Simulation summary

According to RPBE//rev-vdW-DF2, the reaction Mo(CH3NCH2)(N(CH3)2)* → Mo(N(CH3)2)* + CH3NCH2* on Si-terminated tetragonal MoSi2(112) has a barrier height from the adsorbed reactant to the transition state of 1.07 eV. According to HSE06 (relaxed in HSE06) + transition-state theory with r2SCAN prefactors, oxygen vacancy in amorphous InGaZnO<sub>4</sub> (cooling rate 270 K/ps) (sample #1, 168 atoms) (remark: a learned potential made the glass; not checked against measurements; the highest saddle's energy is only estimated; corrected for the glass's own relaxation) has a base-10 logarithm of the defect diffusivity in cm²/s at 100 °C in the +2 charge state of -21.9, a base-10 logarithm of the defect diffusivity in cm²/s at 200 °C in the +2 charge state of -17.3, a base-10 logarithm of the defect diffusivity in cm²/s at 300 °C in the +2 charge state of -14.3 and a base-10 logarithm of the defect diffusivity in cm²/s at 400 °C in the +2 charge state of -12.3. According to r2SCAN, R3m-phase InGaZnO<sub>4</sub> doped on the Ga site at Ta/(Ta + Ga) = 25 at.% (3.1×10²¹ Ta atoms/cm³) (ordered uncharged dopants in a crystal with separate gallium and zinc layers, r2SCAN-optimized lattice of the undoped material, spin-orbit effects ignored) (remark: not checked against measurements; dopant states pin the Fermi level, so the carrier count is an estimate) has a mean energy of the second-lowest minority-spin Ta d level in the conduction band (above the valence band edge) of 4.90 eV, a bottom of the second-lowest minority-spin Ta d level in the conduction band (above the valence band edge) of 4.60 eV, a top of the second-lowest minority-spin Ta d level in the conduction band (above the valence band edge) of 5.35 eV, a filling of the second-lowest minority-spin Ta d level in the conduction band of 0.0 % and a share on Ta of the second-lowest minority-spin Ta d level in the conduction band of 62 %. According to HSE06 (partly with r2SCAN force constants) + T-matrix and Boltzmann transport, a selenium substitutional on carbon (Se<sub>C</sub>) in zinc-blende silicon carbide (q = +1, 1 unpaired spin, without phonon-carrier scattering) (remark: the same calculation in r2SCAN missed its lab check on dopants that give free carriers; the defect's scattering is probably a little low; leaves out scattering by the defect's spin or reorientation; may not be converged in the phonon mesh; rough, as it's largely extrapolated to long waves) has a κ<sub>ph</sub> (T = 300 K, n<sub>def</sub> = 1 × 10²¹ cm⁻³) of 83.8 W/(m·K). At the r2SCAN level, a germanium substitutional on nitrogen (Ge<sub>N</sub>) in gallium(III) nitride (GaN) (overall spin moment 2 μB when the defect charge is +3, 3 μB when it is +2) (remark: one charge is never the lowest (negative U); the same atoms are lower as another defect; the spin is unsure; a lower electronic state was found; one vibration describes it poorly; one charge would lose its carrier to a band; such barriers missed their lab check, and real ones can be far lower) shows a classical barrier to hole trapping by the defect in charge state +2, from configuration-coordinate curves of 0.72 eV. According to LAK, cubic Ca<sub>5</sub>Pd<sub>6</sub>Ge<sub>6</sub> in #229 (at the r2SCAN equilibrium geometry) has a ρ₀λ figure of merit in the constant-mean-free-path approximation of 21.1 ×10⁻¹⁶ Ω m². According to PBEsol + Boltzmann transport, Si-terminated fluorite CoSi2(100) with a flat, clean surface (surface unit cell of area 113 Å²) (remark: the same calculation in r2SCAN missed its lab check on pure metals; the bare face reconstructs in this cell) has a fraction of drift momentum lost in surface scattering, 1 - p (0 if specular) of 0.637, a surface-scattering contribution to the resistivity–thickness product per surface, thick-film limit of 10.54 μΩ cm nm, an unrelaxed 1 − p, with p the Fuchs specularity parameter (0 for specular reflection) of 0.089 and a thickness-normalized surface resistivity contribution, Δρ·t per surface, thick film, hypothetical perfectly diffuse surface of 16.54 μΩ cm nm. According to HSE06, interstitial Au in α-Al2O3 in R-3c (net spin 0 μB at charge +1 and 1 μB at charge 0, in a metastable form at charge +1) (remark: one charge is never the lowest (negative U); such energies were too low in their lab check) has an E<sub>em</sub> for electron capture at q = +1 (vertical, if radiative) of 1.11 eV, an optical ionization energy (vertical) for electron detrapping from charge 0 of 3.87 eV, a vertical emission energy for radiative hole capture at charge state 0 of 4.24 eV and a vertical absorption energy for exciting a valence band electron to the defect at charge +1 of 7.00 eV.